Calculated properties

At the GGA-PBEsol level, a sheet of Bi3SbS6 shows an a of 3.953 Å, a cell length b of 6.867 Å and a geometric thickness (center to center of the outermost atoms) of 6.578 Å. At the GGA-PBEsol level, a neutral silicon-on-carbon antisite defect (Si(C)) in C1 Ge1 Si2 (space group R3m) (relative to the pure elements, supercell of 28 atoms) shows a ΔEf of -0.19 eV. According to r2SCAN+SOC, the (111) surface of bcc indium metal (8.8 Å thick film) has a surface energy σ of 0.35 J m⁻². In experiments on In (I4/mmm), the mean surface energy is 0.63 J/m² (generally measured just below the melting point). At the LDA level, a neutral germanium vacancy (V(Ge)) in Ge1 Mg2 O6 Si1 (space group R3) (40-atom supercell) shows a total magnetic moment per cell of 4 μ_B and a largest atomic spin magnetic moment of 0.551 μ_B. According to GGA-PBE, a film, in (111) orientation, of Mn1 Pt3 (film thickness ~9 Å) has a calculated Eg of 0.00 eV. According to MACE-MPA-0 (machine-learned potential), a neutral W vacancy in a sheet of WSe2 (36-atom cell, W-rich) has a ΔEf of 2.77 eV. At the PET-OMat-S (machine-learned potential) level, Mo1 Ni1 Si1 (space group F-43m) shows a formation energy of 0.03 eV per atom. At the GGA-PBE level, neutral interstitial arsenic (As(i)) in ordered Ga0.75Al0.25As (space group Amm2) (32-atom supercell) (remark: doubtful) shows a total magnetic moment per cell of 0.333 μ_B and a largest atomic spin magnetic moment of 0.112 μ_B. At the LDA level, Co4 Fe2 Ni1 (space group C2/m) shows a magnetic moment of 1.77 Bohr magnetons per atom. At the r²SCAN level, Nb1 O8 Ta1 Y2 (space group C2) shows a volume of 12.3 Å3/atom. According to EAM (force field), the (311) surface of fcc elemental magnesium (9.5 Å thick film) has a surface energy σ of 0.45 J m⁻². In the lab, Mg (P63/mmc) shows a mean surface energy of 0.79 J/m². According to GGA-PBEsol, the (100) surface of BaCdSbF (space group P4/nmm) (6.8 Å film) has a surface energy σ of 0.58 J m⁻².